Computed values

Q: What does r2SCAN give for AsBaHMg (space group P3m1)?
A: The calculated band gap is 2.22 eV.